| crystal | symmetry | case | functional | remark | result |
|---|---|---|---|---|---|
| VNb3C2 | P3m1 | +3% [1-100]/[11-20] shear strain | r2SCAN+D3(BJ) | - | E_strain 5.145 meV per atom; shear stress τ 4.117 GPa |
| cubic strontium titanium oxide | Pm-3m | -2.4% uniaxial strain parallel to [111] | PBEsol | - | E_strain 6.447 meV per atom; σ (uniaxial, tension positive) -7.085 GPa |
| CuPdCo | P-3m1 | +1.5% biaxial (0001) strain at constant perpendicular cell length | EAM (force field) | - | E_strain 6.315 meV per atom; mean in-plane stress (negative in compression) 5.109 GPa |
| Hf3NbO8 | Amm2 | -3% uniaxial strain along [010] | r2SCAN | doubtful: it includes the strain energy of another functional's geometry | E_strain 10.70 meV per atom |
| MoW2Si6 | Fmmm | -1.5% uniaxial strain parallel to [001] | PBEsol | - | E_strain 4.491 meV per atom; σ (uniaxial, tension positive) -7.261 GPa |
| ZnCd2S2Se | P3m1 | +2.4% uniaxial strain parallel to [11-20] | Stillinger-Weber (force field) | - | E_strain 4.340 meV per atom; σ (uniaxial, tension positive) 2.388 GPa |
| VGaRb4F12 | P-3m1 | uniaxial strain ∥ [0001]: +3%, transverse dimensions constant | PBEsol | - | E_strain 0.589 meV per atom; σ (uniaxial, tension positive) 0.344 GPa |
| ZrSiS (zirconium silicon sulfide) | P4/nmm | +0.8% (110) biaxial strain | r2SCAN | - | E_strain 1.925 meV per atom; mean in-plane stress (negative in compression) 2.264 GPa |
| AlGa4InP6 | Cm | +1.5% biaxial (100) strain at constant perpendicular cell length | GFN1-xTB (tight binding) | - | E_strain 5.190 meV per atom; mean in-plane stress (negative in compression) 2.360 GPa |
| SrSnO3 (strontium tin oxide) | R-3 | -3% uniaxial strain parallel to [0001] | PBE+D3 | - | E_strain 5.096 meV per atom; σ (uniaxial, tension positive) -3.519 GPa |
| GeSc2Se2Te2 | Pmm2 | +0.75% (010) biaxial strain | PBE | - | E_strain 0.823 meV per atom; mean in-plane stress (negative in compression) 0.835 GPa |
| Hf2ZrTiO8 | P-42m | +1.2% biaxial strain in the (001) plane | PBEsol | - | E_strain 3.995 meV per atom; mean in-plane stress (negative in compression) 5.312 GPa |
| Mg3S2Se | P-3m1 | +2% biaxial (11-20) strain at constant perpendicular cell length | LDA | - | E_strain 8.001 meV per atom; mean in-plane stress (negative in compression) 3.503 GPa |
| HfW3Mo2N6 | P-3m1 | -2% biaxial strain in the (0001) plane | MACE-MPA-0 (machine-learned potential) | - | E_strain 21.43 meV per atom; mean in-plane stress (negative in compression) -17.61 GPa |
| VNb4N5 | I4/mmm | +3% biaxial (100) strain at constant perpendicular cell length | MACE-MPA-0 (machine-learned potential) | - | E_strain 30.79 meV per atom; mean in-plane stress (negative in compression) 14.25 GPa |
| GeSi7 | C2/m | +1.5% (010) biaxial strain | PBEsol | - | E_strain 5.616 meV per atom; mean in-plane stress (negative in compression) 2.904 GPa |
| Hg3CdBr8 | P-42m | -2% (001) biaxial strain | PBE+D3(BJ) | - | E_strain 1.582 meV per atom; mean in-plane stress (negative in compression) -0.370 GPa |
| MgAg2SiS4 | I-4 | +1.5% biaxial strain in the (001) plane | PBEsol | - | E_strain 1.615 meV per atom; mean in-plane stress (negative in compression) 0.805 GPa |
| wurtzite gallium monophosphide | - | uniaxial strain ∥ [0001]: -2.4%, transverse dimensions constant | GFN1-xTB (tight binding) | - | E_strain 6.192 meV per atom; σ (uniaxial, tension positive) -3.733 GPa |
| Mo2TaN3 | P-6m2 | uniaxial strain ∥ [0001]: +2%, transverse dimensions constant | PET-OMat-S (machine-learned potential) | - | E_strain 9.562 meV per atom; σ (uniaxial, tension positive) 14.44 GPa |
| Pd3Bi2Se2 | C2/m | +2% biaxial strain in the (100) plane, other dimensions held | PET-OMat-S (machine-learned potential) | - | E_strain 5.760 meV per atom; mean in-plane stress (negative in compression) 1.903 GPa |
| kesterite-type copper zinc tin sulphide | - | -2.4% (001) biaxial strain | PBEsol | - | E_strain 6.483 meV per atom; mean in-plane stress (negative in compression) -2.162 GPa |
| Ti2CaBaO6 | P4/mmm | -1.6% uniaxial strain parallel to [110] | PBE | - | E_strain 2.835 meV per atom; σ (uniaxial, tension positive) -4.414 GPa |
| Zr3GeO8 | Pmmm | uniaxial strain ∥ [010]: +3%, transverse dimensions constant | rigid-ion Morse (force field) | - | E_strain 15.99 meV per atom; σ (uniaxial, tension positive) 13.49 GPa |